Relaxed structures from a DFT study of interstitial H near the interface of amorphous Al2O3 on amorphous Si3N4

They can include metastable forms and reference structures, such as a clean host or a free molecule. Learned potentials proposed many of the starting structures, and made any amorphous part.

A periodic cell (Al52HN72O78Si54, charge -1), relaxed in HSE06:
257
Lattice="11 0 0 0 11 0 0 0 22.616" pbc="T T T"
N 6.621 2.651 0.235
O 0.122 4.727 0.237
Si 0.888 6.186 0.156
Si 5.837 1.108 0.262
N 4.54 4.822 0.269
N 10.755 1.905 0.462
O 0.024 7.511 0.514
N 0.149 10.222 0.48
Si 10.151 8.881 0.731
N 2.297 3.211 0.791
Si 6.005 4.169 0.766
Al 2.037 9.88 0.772
Al 8.812 2.343 0.98
O 8.583 0.554 1.116
Si 3.196 1.737 1.092
N 2.217 6.021 1.179
N 2.009 0.594 1.338
Si 3.163 4.6 1.284
Si 3.333 7.301 1.413
N 6.932 9.102 1.412
Si 0.356 0.638 1.576
N 8.783 6.016 1.649
N 6.026 0.521 1.834
N 2.542 8.672 2.024
Si 7.484 10.694 2.013
N 6.446 4.636 2.338
N 9.517 8.98 2.276
N 4.728 6.959 2.37
Si 5.884 8.307 2.546
N 4.058 1.875 2.562
Si 8.673 7.47 2.61
N 8.851 3.154 2.69
Si 8.157 4.729 2.663
N 3.688 4.465 2.965
Si 4.821 0.344 3.117
N 0.013 0.263 3.212
Si 5.113 5.428 3.167
N 4.884 9.521 3.187
N 7.122 7.428 3.347
Si 3.228 9.251 3.504
Si 9.724 10.124 3.604
N 8.122 10.798 3.64
Si 3.389 2.924 3.735
N 1.726 2.429 4.041
N 9.548 7.184 4.01
N 2.998 10.903 3.974
N 0.363 4.865 4.124
Si 1.475 0.723 4.169
Si 8.89 3.107 4.447
N 8.444 4.966 4.447
N 5.64 0.749 4.553
Si 10.169 5.786 4.683
Si 7.24 6.408 4.721
N 5.719 5.598 4.784
H 2.858 6.142 4.812
Si 7.237 0.46 4.972
Si 0.733 3.518 4.989
N 2.761 8.665 5.066
N 10.011 9.486 5.186
N 7.705 2.211 5.299
N 4.073 2.853 5.357
N 10.25 2.785 5.523
Si 9.345 7.94 5.536
N 1.265 0.057 5.751
Si 4.915 1.429 5.896
Si 2.922 7.162 5.863
Si 2.823 10.201 5.906
N 7.649 7.491 5.98
N 10.244 6.661 6.204
N 7.23 10.337 6.334
Si 5.213 5.53 6.417
Si 10.876 10.382 6.382
N 1.526 3.73 6.515
N 3.859 0.358 6.635
N 4.594 7.227 6.583
Si 3.196 3.464 6.708
Si 7.2 2.925 6.808
N 9.749 0.508 7.058
N 3.797 4.988 7.093
Si 7.164 8.7 7.062
N 6.07 1.683 7.19
Si 10.041 2.171 7.194
N 6.295 4.403 7.248
N 1.82 6.735 7.205
Si 0.157 6.532 7.571
Si 8.356 10.715 7.565
N 3.117 9.242 7.684
N 0.37 9.414 7.681
N 8.629 2.901 7.838
N 8.705 9.018 7.776
Si 4.376 8.133 8.001
N 3.507 2.562 8.149
Si 0.897 3.945 8.123
Si 3.522 0.854 8.23
Si 2.905 5.905 8.245
N 6.038 8.509 8.443
N 0.25 2.419 8.489
N 10.695 5.075 8.453
Si 1.785 9.712 8.606
Si 10.105 8.864 8.675
N 2.019 0.384 8.836
Si 6.257 1.175 8.831
Si 6.025 4.115 9.008
N 10.61 7.351 9.002
N 7.613 0.125 9.063
N 2.142 4.645 9.082
N 3.746 7.045 9.285
N 4.769 0.55 9.398
Si 8.281 3.28 9.487
N 7.5 4.871 9.546
N 6.684 2.618 9.587
Si 3.259 3.476 9.599
Si 1.177 1.587 9.705
Si 10.609 5.989 9.932
N 4.657 4.399 9.978
N 9.899 9.815 10.024
Si 6.112 8.522 10.18
N 1.585 9.199 10.249
Si 8.366 10.379 10.441
N 2.342 2.5 10.655
Al 3.064 8.208 10.65
N 9.33 3.114 10.849
O 6.234 6.815 10.767
Si 7.572 5.808 10.86
N 4.681 9.181 10.864
N 0.26 0.891 10.994
Al 4.535 5.881 11.014
O 9.229 5.999 10.991
Si 0.299 10.105 10.963
Si 4.583 10.918 10.951
O 0.687 5.864 11.097
N 7.43 9.064 11.122
Si 9.837 1.658 11.64
N 8.648 0.468 11.698
O 3.401 6.968 11.893
O 3.265 0.152 11.962
N 5.678 0.492 12.133
Al 9.273 4.404 12.162
Al 2.648 1.804 12.338
O 7.572 5.088 12.401
O 0.024 9.638 12.446
O 4.897 5.24 12.797
Al 0.945 5.793 12.8
Al 7.344 0.349 12.908
Al 7.259 8.507 12.922
O 3.998 2.806 13.109
O 9.935 2.279 13.245
O 10.524 4.753 13.283
O 1.94 4.414 13.373
Al 4.258 7.281 13.448
O 6.127 7.285 13.449
Al 4.694 10.274 13.359
Al 5.347 1.783 13.462
O 1.463 1.704 13.749
O 1.14 7.201 13.714
Al 9.924 9.753 13.701
Al 6.441 5.54 13.809
O 8.848 8.296 13.763
Al 0.519 3.315 13.903
Al 3.642 4.424 13.949
O 3.905 8.888 13.911
O 6.608 9.88 13.874
O 7.078 1.798 13.961
O 8.737 10.926 14.269
O 4.469 0.601 14.488
Al 8.824 1.738 14.836
O 3.777 6.196 14.77
O 0.254 9.862 14.903
Al 0.866 8.205 15.024
Al 0.995 0.531 15.057
O 5.927 4.308 15.145
O 7.829 5.996 15.069
Al 8.793 7.447 15.369
O 8.737 3.437 15.523
Al 7.471 10.286 15.548
O 10.511 1.255 15.738
O 0.515 3.581 15.691
O 3.374 3.708 15.681
O 10.503 7.389 15.942
O 2.329 0.119 16.122
Al 4.253 0.259 16.201
Al 7.444 4.581 16.165
Al 3.081 6.765 16.25
O 2.172 8.28 16.214
O 8.104 8.789 16.325
O 8.168 0.878 16.443
O 6.03 10.703 16.436
Al 4.936 3.471 16.517
O 1.728 5.69 16.597
Al 10.048 3.59 16.679
Al 1.939 3.935 16.685
O 4.867 1.765 16.892
Al 0.15 6.31 17.194
Al 6.612 1.308 17.291
O 6.793 3.199 17.345
Al 2.327 9.719 17.279
Al 9.907 0.815 17.373
O 9.775 5.203 17.376
O 6.791 5.673 17.56
O 3.986 10.102 17.588
O 4.144 6.814 17.651
O 9.588 2.495 17.99
O 4.546 4.161 18.113
O 9.564 10.197 18.076
Al 5.843 6.969 18.228
Al 8.21 8.96 18.224
O 1.49 3.424 18.319
O 6.361 8.604 18.297
O 0.472 0.814 18.391
O 1.34 9.279 18.622
Al 5.418 10.098 18.636
O 6.703 0.381 18.842
Al 6.309 4.326 18.75
O 0.806 6.446 18.811
O 8.972 7.443 18.817
Al 3.662 6.208 19.298
Al 10.973 10.295 19.311
Al 1.468 1.914 19.444
Al 9.184 5.761 19.36
Al 9.209 3.147 19.554
O 7.915 4.458 19.598
O 3.257 1.79 19.708
Al 4.015 3.364 19.669
O 10.342 4.468 19.785
O 5.375 6.153 19.832
Al 1.094 4.804 19.933
Al 1.274 7.82 19.867
O 2.939 4.785 19.989
O 3.087 7.712 19.992
O 8.011 9.44 20.075
O 5.702 3.417 20.196
O 4.519 10.156 20.162
Al 7.897 0.273 20.317
O 8.106 2.069 20.366
O 10.863 8.775 20.413
O 9.794 0.251 20.498
Al 9.212 8.173 20.607
O 1.404 0.519 20.723
O 1.031 3.13 20.933
Al 3.328 0.34 20.98
O 9.079 6.44 21.078
Al 7.214 3.381 21.236
O 1.138 6.307 21.161
Al 4.113 8.692 21.177
O 5.932 8.085 21.481
Al 10.948 0.5 21.747
O 6.752 0.037 21.81
Al 5.342 6.322 21.865
O 2.884 9.752 21.89
O 6.848 5.232 22.209
Al 7.071 9.226 22.215
O 8.802 3.705 22.273
O 8.887 8.778 22.287
N 4.2 1.206 22.406
Al 8.727 5.461 22.515
O 3.932 7.427 22.48
Si 0.797 3.237 22.596

A periodic cell (Al104HN144O156Si108, charge +1), relaxed in HSE06:
513
Lattice="11 11 0 -11 11 0 0 0 22.616" pbc="T T T"
Si 0.876 6.2 0.143
Si 0.88 17.199 0.142
O 0.113 4.742 0.23
Si -5.153 12.145 0.229
Si 5.834 12.132 0.225
N -4.378 13.689 0.227
N 6.615 13.672 0.229
O 0.111 15.745 0.235
N 4.529 4.854 0.279
N 4.528 15.849 0.273
N -0.265 1.929 0.407
N 0.128 10.238 0.443
N -0.267 12.933 0.415
N 0.14 21.245 0.437
O 0.019 7.527 0.507
O 0.019 18.526 0.519
Si -0.86 8.89 0.715
Si -0.843 19.901 0.706
N 2.287 3.226 0.772
Al -8.98 9.91 0.754
Al 2.008 9.905 0.758
N 2.286 14.229 0.783
Si -5 15.207 0.758
Si 5.997 15.197 0.758
Al -2.208 2.372 0.96
Al -2.204 13.385 0.967
O -2.385 11.584 1.121
O 8.602 11.566 1.114
Si 3.172 12.75 1.068
Si -7.819 12.752 1.069
N 2.201 6.038 1.176
N 2.197 17.036 1.183
Si 3.144 4.617 1.272
N -9.021 11.624 1.338
N 1.97 11.622 1.342
Si 3.151 15.62 1.28
Si 3.311 7.317 1.41
N -4.091 9.141 1.388
N 6.984 9.067 1.444
Si 3.305 18.319 1.408
Si 0.313 0.67 1.505
Si 0.299 11.661 1.511
N -2.232 6.046 1.663
N -2.257 17.082 1.651
N 6.048 11.517 1.79
N -4.92 11.585 1.81
N -8.523 8.683 2.025
N 2.495 8.683 2.024
Si -3.491 10.709 1.989
Si 7.506 10.703 1.996
N -4.57 4.665 2.337
N -1.494 8.994 2.265
N -4.573 15.675 2.346
N -1.465 20.019 2.269
N -6.311 7.006 2.39
N 4.7 6.995 2.402
Si -5.146 8.352 2.521
N -6.951 12.886 2.546
N 4.053 12.882 2.539
Si -2.359 7.5 2.618
Si 5.862 8.329 2.565
Si -2.409 18.555 2.563
N -2.172 3.169 2.678
Si -2.856 4.75 2.661
N -2.167 14.216 2.694
Si -2.866 15.789 2.662
N 3.661 4.485 2.965
Si -6.104 11.409 3.043
Si 4.87 11.389 3.049
N 3.678 15.492 2.971
N -0.07 0.346 3.14
N -6.169 9.595 3.12
N 4.84 9.569 3.146
N -0.073 11.324 3.145
Si 5.074 5.444 3.16
Si 5.102 16.464 3.165
N -3.92 7.483 3.343
N 7.107 7.466 3.408
Si -7.807 9.297 3.455
Si 3.192 9.277 3.467
Si -1.298 10.134 3.589
Si 9.7 10.183 3.582
N -2.902 10.796 3.639
N 8.091 10.803 3.639
Si -7.633 13.941 3.717
Si 3.377 13.944 3.71
H -0.461 18.721 3.748
N -8.14 10.961 3.893
N 2.875 10.953 3.891
N 1.686 2.521 3.97
Si 1.347 11.839 4.038
Si -9.653 11.854 4.045
N 1.686 13.515 3.965
N -1.349 18.284 3.973
N 0.356 4.939 4.13
N -1.543 7.214 4.053
N 0.324 15.936 4.153
Si -2.142 3.117 4.432
N -2.577 4.972 4.445
Si -2.13 14.104 4.435
N -2.591 16.083 4.443
N -5.386 11.734 4.546
N 5.607 11.729 4.539
Si -0.859 5.829 4.691
Si -3.759 6.442 4.706
Si -0.896 16.8 4.734
Si -3.858 17.408 4.75
N -5.3 5.645 4.786
N -5.361 16.616 4.799
Si 0.703 3.58 4.975
Si -3.783 11.448 4.972
Si 7.208 11.462 4.968
Si 0.711 14.568 4.978
N -8.251 8.805 5.108
N 2.755 8.799 5.12
N -0.947 20.516 5.139
N -0.958 9.506 5.158
N -3.326 13.225 5.286
N 7.681 13.2 5.287
N -6.982 13.802 5.349
N 4.022 13.795 5.342
N -0.769 2.8 5.489
N -0.772 13.81 5.499
Si -1.675 7.984 5.596
Si -8.268 10.502 5.587
Si 2.729 10.497 5.591
N 1.176 11.24 5.664
N -9.82 11.256 5.671
Si -1.699 19.052 5.721
Si -6.107 12.403 5.897
Si 4.889 12.397 5.892
N -3.373 7.48 5.997
N -3.381 18.462 5.988
N -0.748 6.69 6.211
N -0.767 17.709 6.213
N -3.788 10.32 6.337
N 7.204 10.295 6.316
Si -0.114 10.422 6.347
Si -0.102 21.437 6.341
Si 5.168 5.515 6.441
Si 5.201 16.527 6.412
N 1.484 3.729 6.517
Si 2.945 7.833 6.488
N 1.497 14.726 6.51
Si 2.957 18.836 6.473
N -7.179 11.287 6.617
N 3.82 11.283 6.618
Si 3.15 3.437 6.698
N -6.373 7.238 6.712
N 4.631 7.235 6.722
Si 3.168 14.442 6.69
Si -3.824 13.914 6.815
Si 7.18 13.907 6.806
N -1.254 11.514 7.036
N 9.744 11.508 7.027
N 3.785 15.957 7.042
N 3.763 4.95 7.073
Si -3.817 8.676 7.083
Si 7.141 8.668 7.073
Si -0.963 2.176 7.161
N 1.841 6.735 7.243
N -4.95 12.648 7.179
N 6.057 12.631 7.168
Si -0.966 13.175 7.178
N 1.844 17.732 7.218
N -4.727 15.389 7.264
N 6.277 15.376 7.257
Si -2.627 10.698 7.536
Si 8.374 10.684 7.503
Si 0.159 6.504 7.574
N 8.829 8.958 7.553
N 0.455 9.43 7.616
Si 0.173 17.5 7.568
N 0.458 20.422 7.597
N -2.206 9.002 7.656
N -2.377 2.88 7.816
N -7.807 8.982 7.827
N 3.194 8.982 7.838
N -2.381 13.889 7.824
Si 0.865 3.923 8.143
N -7.514 13.523 8.126
N 3.498 13.526 8.119
Si 0.879 14.922 8.134
Si -6.44 7.998 8.235
Si 4.552 7.993 8.249
Si -7.472 11.831 8.218
Si 3.53 11.833 8.217
Si 2.937 16.838 8.234
Si 2.916 5.834 8.262
N 0.248 2.374 8.469
N -0.316 5.073 8.474
N 0.253 13.381 8.473
N -0.308 16.071 8.457
N -4.816 8.431 8.554
N 6.188 8.417 8.557
Si -0.833 8.864 8.612
Si -9.168 9.647 8.621
Si 1.829 9.652 8.631
Si -0.823 19.855 8.59
N -8.956 11.315 8.81
N 2.05 11.321 8.816
Si -4.737 12.111 8.818
Si 6.269 12.099 8.804
N -0.325 7.369 8.97
N -3.383 11.048 9.039
N 7.611 11.002 9.007
Si -4.972 15.063 9.041
Si 6.036 15.053 9.03
N -0.32 18.364 8.96
N 2.132 4.592 9.086
N 2.149 15.599 9.065
N 3.817 6.879 9.393
N -6.23 11.479 9.37
N 4.775 11.475 9.366
N 3.82 17.882 9.379
Si -2.707 3.245 9.476
Si -2.717 14.247 9.486
Si 3.252 3.422 9.597
N -3.503 4.803 9.586
N 6.709 13.534 9.557
N -4.303 13.55 9.568
Si 3.262 14.428 9.588
N -3.506 15.812 9.589
Si 1.18 1.527 9.675
Si 1.186 12.534 9.68
Si -0.421 17.03 9.946
N -1.101 20.791 9.928
Si -0.422 6.037 9.955
N -1.083 9.796 9.964
N -6.344 15.304 10.008
N 4.668 15.302 10.001
N 1.597 20.139 10.249
Si -4.808 8.44 10.291
Si 6.19 8.434 10.299
N 1.606 9.149 10.263
Si -2.616 10.33 10.428
Si 8.376 10.324 10.418
N 2.328 2.438 10.63
N 2.336 13.451 10.625
Al -7.932 8.117 10.692
Al 3.066 8.119 10.704
N -1.647 3.075 10.813
O -4.703 6.748 10.837
O 6.295 6.75 10.844
N -6.302 9.102 10.834
N 4.699 9.103 10.83
N -1.655 14.076 10.821
Si -3.338 5.739 10.902
O -1.792 6.191 10.917
Si -6.418 10.846 10.941
Si 4.581 10.849 10.939
Si -3.335 16.744 10.906
O -1.791 17.202 10.905
Si 0.284 21.035 10.931
N 0.262 0.819 10.961
Al 4.566 5.803 11.047
Si 0.299 10.048 10.952
N 0.273 11.836 10.972
Al 4.57 16.806 11.034
O 0.71 5.925 11.072
O 0.709 16.909 11.062
N 7.476 9.048 11.198
N -3.525 9.051 11.197
Si -1.165 1.598 11.553
N 8.637 11.441 11.639
Si -1.161 12.601 11.562
N -2.35 11.436 11.662
O 3.436 6.902 11.948
O -7.745 11.107 11.919
O 3.255 11.114 11.915
O 3.434 17.898 11.936
N -5.322 11.425 12.123
N 5.677 11.425 12.121
Al -8.345 12.756 12.309
Al 2.653 12.763 12.307
Al -1.77 4 12.419
O -3.332 4.977 12.439
O -0.017 9.585 12.421
Al -1.772 14.998 12.43
O -3.326 15.989 12.444
O -0.061 20.552 12.386
O 4.966 5.172 12.809
Al 0.939 5.803 12.77
O 4.964 16.179 12.805
Al 0.941 16.799 12.762
Al -3.642 11.306 12.887
Al 7.358 11.307 12.88
Al -3.692 8.464 12.976
Al 7.304 8.464 12.981
O -7.011 13.765 13.087
O 3.992 13.769 13.084
O -1.193 2.318 13.169
O -1.19 13.324 13.178
O -0.43 4.7 13.257
O -0.43 15.704 13.257
O 1.993 4.449 13.354
Al -6.245 10.228 13.395
Al 4.754 10.236 13.397
Al -5.655 12.747 13.431
Al 5.347 12.751 13.429
O 1.993 15.447 13.351
Al -6.693 7.244 13.466
O -4.829 7.241 13.471
O 6.164 7.243 13.476
Al 4.302 7.254 13.478
O 1.429 1.707 13.703
O 1.132 7.191 13.716
Al -1.062 9.722 13.718
O 1.431 12.709 13.707
O 1.131 18.191 13.704
Al -1.065 20.713 13.71
Al -4.503 5.495 13.82
O -2.12 8.269 13.809
Al -4.506 16.497 13.825
O -2.126 19.264 13.811
Al 0.639 3.366 13.916
Al 3.684 4.406 13.943
O -7.065 8.852 13.901
O 3.931 8.862 13.904
O -4.378 9.849 13.895
O 6.62 9.851 13.894
O -3.921 12.776 13.919
O 7.082 12.776 13.913
Al 0.638 14.368 13.918
Al 3.685 15.407 13.941
O -2.255 10.909 14.248
O 8.746 10.907 14.235
O -6.519 11.576 14.48
O 4.482 11.584 14.482
O 3.821 6.171 14.787
Al -2.198 12.712 14.836
Al 8.803 12.71 14.83
O 3.819 17.168 14.781
O 0.281 9.862 14.887
O 0.291 20.86 14.859
Al 0.885 8.197 15.027
Al -10.001 11.534 15.043
Al 0.998 11.536 15.047
Al 0.89 19.194 15.017
O -3.135 5.973 15.087
O -3.138 16.975 15.092
O -5.039 15.287 15.159
O 5.961 15.285 15.155
Al -2.181 7.424 15.407
Al -2.181 18.424 15.41
O -2.252 3.421 15.484
O -2.251 14.425 15.486
Al -3.527 10.264 15.558
Al 7.472 10.266 15.555
O -0.498 1.25 15.703
O 0.556 3.562 15.69
O 3.391 3.686 15.665
O -0.497 12.259 15.707
O 0.557 14.57 15.692
O 3.391 14.685 15.664
O -0.472 7.399 15.965
O -0.469 18.4 15.959
O -8.666 11.129 16.105
O 2.336 11.13 16.108
Al -3.529 4.574 16.186
Al 3.101 6.762 16.249
O 2.201 8.282 16.201
Al -6.742 11.261 16.2
Al 4.258 11.262 16.201
Al -3.53 15.575 16.189
Al 3.106 17.764 16.243
O 2.202 19.282 16.195
O -2.893 8.773 16.337
O 8.107 8.776 16.335
O -4.967 10.688 16.448
O 6.032 10.688 16.445
O -2.834 11.869 16.424
O 8.165 11.866 16.418
Al -6.046 14.468 16.505
Al 4.955 14.467 16.505
Al -0.935 3.574 16.644
O 1.749 5.684 16.59
Al -0.932 14.576 16.645
O 1.753 16.687 16.594
Al 1.974 3.934 16.691
Al 1.977 14.936 16.693
O -6.11 12.765 16.876
O 4.888 12.764 16.881
Al 0.165 6.29 17.188
Al 0.168 17.294 17.186
O -1.219 5.187 17.333
Al -8.671 9.721 17.263
Al 2.328 9.722 17.266
Al -4.379 12.305 17.287
Al 6.62 12.304 17.287
O -1.218 16.19 17.337
Al -1.088 11.812 17.356
Al 9.914 11.811 17.353
O -4.172 14.191 17.357
O 6.824 14.192 17.357
O -4.203 5.672 17.57
O -7.021 10.118 17.591
O 3.979 10.117 17.592
O -4.205 16.673 17.576
O 4.146 6.818 17.663
O 4.151 17.82 17.656
O -1.409 2.49 17.963
O -1.408 13.493 17.964
O -1.445 10.198 18.061
O 9.559 10.197 18.057
O -6.441 15.153 18.1
O 4.553 15.153 18.098
Al -5.153 6.97 18.234
Al 5.842 6.97 18.241
Al -2.797 8.959 18.226
Al 8.204 8.961 18.222
O 1.501 3.426 18.314
O -4.639 8.607 18.304
O 6.36 8.605 18.306
O 1.497 14.428 18.316
O 0.482 0.81 18.361
O 0.478 11.81 18.364
O 1.33 9.273 18.599
Al -5.58 10.105 18.626
Al 5.417 10.104 18.628
O 1.33 20.27 18.594
Al -4.685 15.316 18.743
Al 6.309 15.321 18.745
O 0.818 6.441 18.802
O -2.035 7.443 18.824
O -4.289 11.39 18.839
O 6.711 11.385 18.838
O 0.813 17.441 18.804
O -2.027 18.447 18.816
Al 3.649 6.237 19.309
Al -0.033 10.29 19.281
Al 3.656 17.231 19.3
Al -0.029 21.29 19.277
Al 1.479 1.917 19.417
Al -1.828 5.77 19.384
Al 1.473 12.917 19.42
Al -1.82 16.773 19.372
Al -1.794 3.152 19.523
Al -1.79 14.155 19.522
O -3.09 4.464 19.607
O -3.086 15.469 19.607
O -7.732 12.802 19.698
O 3.261 12.799 19.697
Al -6.983 14.381 19.659
Al 4.014 14.377 19.658
O -0.663 4.475 19.763
O -5.635 6.165 19.843
O -0.661 15.477 19.767
Al 1.094 4.811 19.914
O 5.357 6.18 19.856
Al 1.263 7.827 19.855
Al 1.097 15.809 19.914
Al 1.269 18.826 19.852
O 2.941 4.799 19.978
O 3.074 7.737 20.003
O 2.941 15.799 19.977
O 3.079 18.732 19.994
O -3 9.449 20.086
O 8.008 9.447 20.079
O -6.476 10.172 20.157
O 4.52 10.171 20.16
O -5.298 14.435 20.201
O 5.698 14.426 20.198
Al -3.099 11.293 20.299
Al 7.901 11.285 20.299
O -0.143 8.786 20.402
O -2.879 13.091 20.371
O 8.115 13.082 20.369
O -0.136 19.787 20.406
O -1.21 11.262 20.456
O 9.793 11.26 20.454
Al -1.792 8.184 20.604
Al -1.786 19.188 20.596
O -9.587 11.533 20.7
O 1.405 11.534 20.705
O 1.033 3.145 20.912
O 1.035 14.148 20.918
Al -7.662 11.358 20.959
Al 3.326 11.355 20.959
O -1.923 6.453 21.088
O -1.921 17.46 21.081
O 1.131 6.316 21.152
Al -6.894 8.712 21.172
Al 4.103 8.717 21.177
Al -3.776 14.412 21.224
Al 7.219 14.404 21.226
O 1.133 17.319 21.154
O -5.087 8.103 21.477
O 5.921 8.112 21.496
Al -0.054 0.523 21.692
Al -0.063 11.52 21.7
Al 5.33 6.347 21.849
O 6.756 11.048 21.808
O -4.241 11.072 21.8
Al -5.671 6.342 21.85
O -8.109 9.782 21.893
O 2.883 9.78 21.898
O -4.164 5.261 22.213
Al -3.937 9.247 22.181
Al 7.074 9.238 22.206
O -4.164 16.276 22.219
O -2.214 3.738 22.283
O -2.127 8.784 22.284
O -2.212 14.752 22.291
O -2.118 19.788 22.286
N -6.8 12.217 22.403
N 4.189 12.215 22.399
Al -2.29 5.49 22.527
O -7.085 7.455 22.487
O 3.925 7.457 22.493
Al -2.292 16.503 22.516
Si 0.788 3.259 22.566
Si 0.79 14.26 22.573
